DFT results

PBEsol on r2SCAN+rVV10 geometries gives As in place of N at the 180° domain wall on (10-10) in wurtzite AlN (the zigzag inversion boundary IDB*, charge 0, one defect per 93 Å² of wall) (remark: not checked against measurements) an Eb to the domain wall (positive if attractive) of 0.034 eV and a magnitude of the defect energy difference between the two domains of 0.000 eV.
LDA on r2SCAN+rVV10 geometries gives Mg-for-Al substitution at the (10-10) 180° domain wall of wurtzite-structure AlN (zigzag-type IDB*, defect charge state -1, defect coverage of one per 93 Å² of wall) (remark: not checked against measurements; uncorrected for its images' field, which can attract the wall) an Eb to the domain wall (positive if attractive) of 0.090 eV and a magnitude of the defect energy difference between the two domains of 0.000 eV.
r2SCAN on r2SCAN+rVV10 geometries gives Y on the Hf sublattice paired with a missing O atom at the 180° ferroelectric domain wall on (010) in polar orthorhombic (Pca2₁) Hf0.5Zr0.5O2 (with the tetragonal pattern reversed and the polar layers in register, which is locally Pbca, cations ordered in planes that alternate along c, charge +1, defect at (0, 0, 0) and (0.25, -0.25, -0.25) of the non-polar parent's cell, 3-fold O site, one defect per 53 Å² of wall) (remark: not checked against measurements; the defect partly reverses its neighbours; the defect changes its form as the wall passes; a layer can be half reversed, so the wall's places are only nominal; the defect's form is only metastable; uncorrected for its images' field, which can attract the wall) an Eb to the domain wall (positive if attractive) of -0.057 eV.
HSE06 on r2SCAN+rVV10 geometries gives Yb-for-Al substitution at the (21-30) 180° domain wall of wurtzite-structure AlN (kinked IDB*, kink spacing 2½ cells, migrating by kink motion, charge state 0, one defect per 82 Å² of wall) (remark: not checked against measurements) an Eb to the domain wall (positive if attractive) of 0.057 eV and a magnitude of the defect energy difference between the two domains of 0.000 eV.
HSE06 on r2SCAN+rVV10 geometries predicts that Y on the Zr sublattice paired with a missing O atom at the 180° ferroelectric domain wall on (010) in polar orthorhombic (Pca2₁) ZrO2 (DW with no tetragonal-mode reversal or polar-layer shift, charge state +1, complex at (0, 0, 0) and (-0.25, -0.25, 0.25) of the nonpolar parent, 3-coordinate O site, 54 Å² of DW per complex) (remark: not checked against measurements; the wall slides freely from some places; uncorrected for its images' field, which can attract the wall) has an Eb to the domain wall (positive if attractive) of 0.971 eV.
PBEsol on r2SCAN+rVV10 geometries predicts that polar orthorhombic Pca2₁ HfO2 with an O vacancy at the 180° domain wall on (010) (DW: locally Pbca (tetragonal pattern inverted, polar layers in register), charge: +2, defect position in nonpolar parent cell: (0.25, 0.75, 0.25), site: 3-fold O, DW area per defect: 106 Å²) (remark: not checked against measurements; uncorrected for its images' field, which can attract the wall) has an Eb to the domain wall (positive if attractive) of -0.002 eV and a magnitude of the defect energy difference between the two domains of 0.001 eV.
r2SCAN on r2SCAN+rVV10 geometries predicts that substitutional gadolinium at the Zr site in the 180° polarization domain wall lying on (010) in Pca2_1 ZrO2 (same tetragonal distortion in both domains, no polar-layer offset, q = -1, defect at nonpolar parent coordinates (0, 0, 0), 54 Å² of DW per defect) (remark: not checked against measurements; the wall slides freely from some places; uncorrected for its images' field, which can attract the wall) has an Eb to the domain wall (positive if attractive) of 0.161 eV.
HSE06 on r2SCAN+rVV10 geometries predicts that substitutional nitrogen at the O site in the 180° polarization domain wall lying on (010) in Pca2_1 HfO2 (DW: locally Pbca (tetragonal pattern inverted, polar layers in register), charge: -1, defect position in nonpolar parent cell: (0.25, 0.25, 0.25), site: 4-fold O, DW area per defect: 53 Å²) (remark: not checked against measurements; uncorrected for its images' field, which can attract the wall) has an Eb to the domain wall (positive if attractive) of 0.017 eV and a magnitude of the defect energy difference between the two domains of 0.001 eV.